Calculated properties

hybrid DFT (HSE06) run on CdTe (cadmium telluride), Re_Cd center, net spin 1 μB at charge +2 and 0 μB at charge +1 finished: ΔQ in the one-dimensional configuration coordinate diagram (+2/+1) = 2.90 amu^½ Å, maximum atomic displacement between charge states +2 and +1 = 0.10 Å
PBEsol on HSE06 geometries run on GaP (gallium phosphide), N_P-O_P complex, charge 0, spin 1/2, about Cs symmetry finished: N↑ − N↓ summed over all Ga atoms = 0.56 electrons, N↑ − N↓ summed over all N atoms = 0.07 electrons, N↑ − N↓ summed over all O atoms = 0.07 electrons, N↑ − N↓ summed over all P atoms = 0.30 electrons
r²SCAN ΔSCF on r²SCAN+rVV10 geometries run on clean Ta(110) surface, Cl atom (bonded to 3 Ta of the surface) of reacted TaCl5 (split into Cl3Ta (on Ta) and 2 × Cl (on Ta)), coverage 0.81 per nm² (remark: its lab check passed, but had no case like this; other products may be lower) finished: BE(Cl 2p3/2) relative to the Fermi edge with single-line experimental calibration = 199.67 eV
r²SCAN+rVV10 run on one Hf atom on free-standing monolayer GaSe with one Se vacancy in the upper face, where it lands from above finished: Bader partial charge of hafnium = 1.33 e, Hirshfeld spin moment of Hf = 0.00 Bohr magnetons, N↑ − N↓ = 0.0 Bohr magnetons, d_min(Hf–Ga) = 2.60 Å, d_min(Hf–Se) = 2.75 Å
DFT (r2SCAN) run on amorphous In-Zn oxide (In:Zn = 1:3), Zn atom (bonded to 4 O at 1.94 to 2.05 Å) (the lower in coupling of 2 such), defect-free, quenched sample 5 (remark: such values missed their lab check; a learned potential made the glass) finished: C_Q (e²qQ/h) of ⁶⁷Zn = 13.8 MHz, EFG asymmetry parameter η = 0.34
r²SCAN+rVV10//rev-vdW-DF2 run on H-transfer step from adsorbed CH₃C(CH₂)₂NH₂ to the Pt(111) surface, CH₃C(CH₂)₂NH₂* → CH₃C(CH)(CH₂)NH₂* + H* (remark: the same calculation in rev-vdW-DF2 missed its lab check) finished: E_TS − E_IS, with the adsorbed reactant as initial state = 1.25 eV
rev-vdW-DF2//r²SCAN+rVV10 run on (1̄11) surface of monoclinic ZrO₂, hydroxylated with 4.5 bridging OH per nm², reaction O-H* + ZnEt2 → O-ZnEt* + C2H6 (first ligand exchange), 1.33 nm² cell (remark: not checked against measurements) finished: ΔE from infinitely separated reactants to infinitely separated products = -1.17 eV, ΔE from infinitely separated reactants to infinitely separated products for the best of the sites tested = -1.51 eV, energy of reaction with all products still adsorbed, relative to the isolated reactants = -1.38 eV, desorption energy of the gaseous byproduct = 0.21 eV
DFT (r2SCAN) run on amorphous In-Ga-Zn-O (In:Ga:Zn = 2:3:1), In atom (with a share of the trapped electrons; neighbours O at 2.12, 2.19, 2.23 and 2.45 Å; nearest metal In at 2.75 Å; 2.91 Å from the defect) at interstitial H (charge -1; as a hydroxyl; nearest metals Ga at 2.5 Å, In at 2.7 Å, Ga at 2.9 Å, In at 2.9 Å and Ga at 3.1 Å) (remark: such values missed their lab check, which had only other elements; a learned potential made the glass; metals trap two of the electrons, and in HSE06 such forms are almost never as stable as charge +1) finished: QCC C_Q for In-115 = -392 MHz, EFG asymmetry parameter η = 0.45
rev-vdW-DF2 run on hydroxylated α-Al₂O₃(0001) (15.3 bridging OH/nm²), band of the O-H stretch of OH bonded to two Al (2 modes per cell) at the reacting site before the step O-H* + (O)2HfCl2* → (O)3HfCl* + HCl (earlier: HfCl4 binds at O-H and loses Cl as HCl, then the grafted group loses Cl as HCl to another O-H), 1.4 nm² cell (remark: such values missed their lab check in r2SCAN+rVV10) finished: intensity-weighted band centre (harmonic) = 3658 1/cm
hybrid DFT (HSE06) run on AlN (aluminum nitride), C_N-C_N complex, in its lowest form at each charge (remark: the spin is unsure; not checked against measurements) finished: relaxation volume for q = +2, E_F at the VBM = 11.6 Å3, ΔV_rel (q = +2, E_F = E_C) = 25.6 Å3, change in formation energy per unit tensile biaxial strain in the (001) plane for charge state +2 with the Fermi level at the valence band maximum = -62 meV/%, strain derivative of the defect formation energy for uniaxial stress along [100] (tensile strain positive), charge state +2, E_F at the VBM, minimum over defect orientations = -38 meV/%, strain coefficient of the formation energy (tension positive) for uniaxial loading along [100] with free lateral relaxation, most positive over orientations, charge +2, Fermi level at E_V = 9 meV/%
r²SCAN+rVV10 with HSE06 band edges + a hydrogenic model with r²SCAN's band mass run on 3R-indium monoselenide, Liᵢ center (remark: a lower state may be missing) finished: (0/+) defect level above the top of the valence band = 1.14 eV, (0/+) defect level below the bottom of the conduction band = 0.02 eV
DFT (r2SCAN) run on Re at the bcc W Σ9 (114)[11̄0] symmetric tilt GB, substituting on the most compressed W site, one solute atom per 0.85 nm² (remark: this method missed its lab check) finished: solute segregation energy, referenced to a substitutional site in bulk W (negative values favour segregation) = -0.77 eV
DFT (r2SCAN) run on amorphous In-Ga-Zn-O (In:Ga:Zn = 1:1:4), O atom (bonded to 4 Zn; 3.07 Å from the defect) at an O vacancy with one H 3.8 Å away (charge -1; as H on metal; the missing O was bonded to 1 In, 1 Ga and 2 Zn; the metals nearest to the vacant site are Zn at 1.6 Å, In at 1.6 Å, Zn at 2.1 Å, Zn at 2.4 Å and Ga at 2.9 Å) (remark: not checked against measurements; a learned potential made the glass; it may ionize in a larger cell; metals trap two of the electrons, and in HSE06 such forms are almost never as stable as charge +1; without the cell's charged background, about 0.2 eV higher per unit of positive charge; with the core hole its sign may differ) finished: initial-state O 1s core-level binding energy shift relative to the O average in the defect-free film = -0.26 eV, O 1s binding energy shift in the initial-state approximation, relative to the same atom without the defect = -0.01 eV
CCSD(T)//ωB97X-D3(BJ) run on gas-phase dissociative electron attachment e⁻ + InMe(OtBu) → In(OtBu)⁻ + CH3 (remark: not checked against measurements) finished: thermochemical onset at 0 K = 0.45 eV
r²SCAN+rVV10 run on Zn/W co-doped zinc-blende GaN (12.5% Zn and 4.17% W, as fractions of cation sites), stress-free, one quasi-random Ga40Zn6W2N48 cell finished: crystal volume per cation-sublattice site = 23.05 Å3
r²SCAN ΔSCF on r²SCAN+rVV10 geometries run on pristine wurtzite ZnO(101̄0), C atom (in C2H3O2; bonded to 2 O and C) of reacted acetic acid (split into C2H3O2 (on Zn) and H (on O)), coverage 0.75 per nm² (remark: not checked against measurements; other products may be lower; less sure, as electrons probably drifted into a level that the hole pulls down) finished: C 1s XPS chemical shift referenced to the C atom bonded to C and 2 O in the free AcOH molecule = -1.68 eV, C 1s BE shift due to final-state effects (ref. C bound to 2 O and C in AcOH vapour) = -1.95 eV
PBEsol at r²SCAN's lattice run on CuAu-I ordered In₀.₅Ga₀.₅As [P4̄m2], Si_In-V_In complex, In and Ga in alternate (001) planes (the real alloy is mostly random), charge -1, Cs symmetry, local vibrational mode: the highest of 3 finished: ω_harm (64-site cell, 1 k-point) = 343 1/cm
harmonic transition-state theory on RPBE//rev-vdW-DF2 run on reaction Ni(acac)2* → Ni(acac)* + acac* on Al/Ni-terminated NiAl(110) precovered with 1.2 acac per nm², 1.64 nm² cell, acac: acetylacetonate (remark: the barrier may be far too high, as the path may not begin at the reactant's lowest pose; the path may rise further; only an estimate, as no saddle converged; may be too fast, as any rise to the separated fragments isn't counted; the reactant is unbound in this method, so this means little) finished: log10 of the forward rate constant in s⁻¹ at 200 °C = 13.0, log10 of the forward rate constant in s⁻¹ at 300 °C = 13.1, log10 of the forward rate constant in s⁻¹ at 400 °C = 13.1
r²SCAN+rVV10 run on Ta(NMe2)5 adsorbed on bare TiN(111), ending in Ti, coverage 0.68 per nm², intact (remark: the slab's magnetism is unchecked; the slab's magnetism is probably much exaggerated; at best metastable, as a reacted form is lower in r2SCAN+rVV10) finished: deformation energy of the surface = 0.04 eV, adsorbate strain energy (distortion/interaction analysis) = 0.21 eV, ΔE_int of the deformed adsorbate and slab = -1.41 eV, nonlocal correlation contribution to the adsorption energy (dispersion) = -0.92 eV
HISS run on near-interface C dangling bond (three C–Si back bonds) in model 4 of polar-face 4H-SiC/SiO₂ after H addition, 0.9 Å into the 4H-SiC from interface 2, the C face, (000-1), of 4H-SiC against SiO2 (remark: one site in one model; a lower structure may be missing; the same calculation in HSE06 missed its lab check) finished: reaction energy of defect passivation against molecular H₂, with the Fermi level half the band gap above the 4H-SiC valence band edge (positive if endothermic, negative if exothermic) = -2.21 eV
r²SCAN+rVV10 run on NH₂/H-terminated GaN(101̄0) (NH₂ on every top Ga, H on every top N) with 1.0 HCl nm⁻² adsorbed, 0.99 nm² cell finished: mean Bader charge of added H bonded to 1 N = 0.48 e, d(H-N), mean for added H bonded to 1 N = 1.047 Å
r²SCAN-D4//ωB97X-D3(BJ) run on gas-phase protolysis Cu(dmap)2 + N2H4 → Cu(NH2NH)(dmap) + Hdmap, Hdmap: 1-dimethylamino-2-propanol, dmap: 1-dimethylamino-2-propoxide (remark: the same calculation in ωB97M-V missed its lab check on transition metals' reaction enthalpies) finished: ΔH_r(T = 298 K) = 89.1 kJ mol⁻¹
RPBE run on Ge (germanium), C_Ge-N_Ge complex, at the measured lattice, charge -1, C3v symmetry, local vibrational mode: the 3rd highest of 3, shared by the defect's N and C (remark: the cell may be too small) finished: ω_harm (64-site cell, 1 k-point) = 304 1/cm
binary-encounter-Bethe (BEB) theory on G0W0 levels//ωB97X-D3(BJ) run on gaseous Pt(OH)(hfac), name: (hexafluoroacetylacetonato)(hydroxo)platinum (remark: not checked against measurements) finished: total electron ionization (EI) cross-section maximum = 26.5 Å², E(σ_max) for electron-impact ionization = 99 eV